{"formula": "Hf1 La2 O6 Zn1", "sg": "Fm-3m, No. 225", "xc": "GGA-PBEsol", "volume [Å³/atom]": 12.9}
{"formula": "Mg1 O3 Zn2", "sg": "Cm, No. 8", "case": "biaxially strained by +2% in the (010) plane", "xc": "GGA-PBE", "volume [Å³/atom]": 12.6}
{"formula": "Bi4Te3Se3", "case": "sheet, +2.25% biaxial strain in its plane", "xc": "GGA-PBE", "calculated band gap [eV]": 0.66}
{"formula": "Ge4 S3 Se5", "sg": "C2, No. 5", "case": "biaxially strained by +2% in the (001) plane", "xc": "r²SCAN", "hole mass (harmonic mean over directions) [m_e]": 1.714}
{"formula": "fcc iron", "xc": "GGA-PBEsol", "remark": "not the ground state", "magnetic moment [μB/atom]": 0.00, "lab value": "Fe (fcc, Fm-3m): saturation moment per atom = 2.5 μB (film, metastable fcc, epitaxial, high-spin, lattice constant 3.65 A)"}
{"formula": "W3MoS8", "sg": "Imm2", "case": "+0.75% shear strain between [100] and [010]", "xc": "PET-MAD-S 1.6+D3(BJ) (machine-learned potential)", "energy relative to the unstrained cell [meV/atom]": 0.044, "shear stress [GPa]": 0.122}
{"formula": "KEuAu2As2", "sg": "P-3m1", "xc": "PET-OMat-S (machine-learned potential)", "bulk modulus [GPa]": 41}
{"formula": "Mo1 S3 Te1 W1", "sg": "P3m1, No. 156", "case": "biaxially strained by +1.5% in the (0001) plane", "xc": "PBE+D3(BJ)", "volume [Å³/atom]": 19.3}